Calculated properties

crystal & space group & system & theory & remark & result \\
\hline
amorphous indium gallium oxide with an atomic In:Ga ratio of 1:5 & - & Ga atom (bonded to 5 O; 3.81 Å from the defect) at interstitial H (charge -1; as a hydroxyl; nearest metals Ga at 2.6 Å, Ga at 2.6 Å, Ga at 2.7 Å, Ga at 2.8 Å and Ga at 2.8 Å) & DFT-r2SCAN & not checked against measurements; a learned potential made the glass; metals trap two of the electrons, and in HSE06 such forms are almost never as stable as charge +1; includes a lasting rearrangement of the glass; without the cell's charged background, about 0.2 eV higher per unit of positive charge; with the core hole its sign may differ & initial-state Ga 1s binding-energy shift (relative to its element's mean in the defect-free film) 0.15 eV; initial-state Ga 1s binding-energy shift (relative to the same atom without the defect) -0.06 eV \\
α-cristobalite SiO$_{2}$(101) surface with a single-silanol density of 4.9 nm⁻² & - & reaction O-SiMe3* + N2O → O-SiMe2(OMe)* + N2 (oxidant's insertion; following O-H* + SiMe3(NMe2) → O-SiMe3* + HNMe2; the grafted Si is bonded to one O of the surface), 1.63 nm² cell & ωB97M-V//r2SCAN+rVV10 & not checked against measurements & adsorption energy before reaction (negative if bound) -0.32 eV; reaction energy (from the separated reactants to the separated products) -3.62 eV; reaction energy (from the separated reactants to the separated products, at the best site found) -3.68 eV; reaction energy (from the separated reactants to the adsorbed products, before desorption) -3.77 eV; desorption energy of the gaseous product 0.16 eV \\
amorphous Si3N4 with 4.3 NH2 and 4.3 NH per nm² & - & tetrakis(dimethylamido)hafnium adsorbed on a full inhibitor layer of trichloro(propyl)silane (bound by Si(nPr)Cl3 + H* → SiC3H7Cl2* + HCl; 2.6 per nm²), less one molecule per cell,, 1.16 nm² cell & r2SCAN+rVV10 & not checked against measurements; a better pose may have been missed; one patch of a glass that a learned potential made; the slab has a lower form & molecular adsorption energy (negative if bound) -0.63 eV \\
NiSi2 & Fm-3m & free-standing 0.62 nm thick (111) film, 6 atomic layers, both faces Si-terminated and cut 0.78 Å above the next Ni layer, with 8 O atoms/nm² adsorbed in an ordered layer on the top face & PBEsol on rescaled r2SCAN geometries & - & density of states at the Fermi level (per atom of the conductor) 0.307 states/(eV atom) \\
amorphous multicomponent oxide with In, Ga and Zn cations in a mole ratio of 1:1:4 & - & O atom (bonded to 1 Ga and 3 Zn; 3.42 Å from the defect) at interstitial H (charge +1; as a hydroxyl; nearest metals Zn at 2.3 Å, Zn at 2.5 Å, Zn at 2.5 Å, In at 2.6 Å and Ga at 2.7 Å) & DFT-r2SCAN & such values missed their lab check; a learned potential made the glass & quadrupole coupling C_Q of ¹⁷O 1.95 MHz; field-gradient asymmetry η 0.42 \\
H$_{2}$_ad → 2 H_ad on Ru(0001) with a preadsorbed H layer of 13.8 atoms nm⁻² & - & 1.02 nm² cell & RPBE//rev-vdW-DF2 & - & activation barrier from the adsorbed reactant 0.01 eV; reverse activation barrier from the separately adsorbed products 0.74 eV; energy of the transition state relative to the gas-phase reactant 0.04 eV; energy of the transition state less that on the clean surface, both relative to the gas 0.29 eV \\
dimerized Si(100) (2×1) fully covered by NH$_{2}$/H pairs, one per dimer, with the NH$_{2}$ groups in line along one side of the row & - & reacted acetic acid (inserted into a surface Si-Si bond), coverage 0.85 per nm² & r2SCAN on r2SCAN+rVV10 geometries & other products may be lower & shift of the vacuum level by the adsorbate (relative to the adsorbate-free surface) -0.20 eV \\
vacancy-compensated Mn-doped Pca2₁ ZrO$_{2}$, Mn on 3.12% of cation sites and vacancies on 1.56% of O sites & - & stress-free, one quasi-random Zr31MnO63 cell, uniform polarization reversal with the polar and spacer layers swapping roles & DFT-PBEsol & the same calculation in r2SCAN+rVV10 missed its lab check; real films switch at far lower fields & intrinsic coercive field from the path's steepest slope (forward) 9.2 MV/cm; intrinsic coercive field from the path's steepest slope (backward) 7.3 MV/cm \\